Calculated properties

In the lab, CaCuO2 (P4/mmm) shows an ordered moment of 0.51 μB (for Cu). r2SCAN meta-GGA gives infinite-layer CaCuO₂ a maximum local moment m_max of 0.47 Bohr magnetons, a net magnetization of 0.00 T and an energetic preference for ferromagnetism over the lowest-lying alternative ordering of -40 meV per magnetic atom.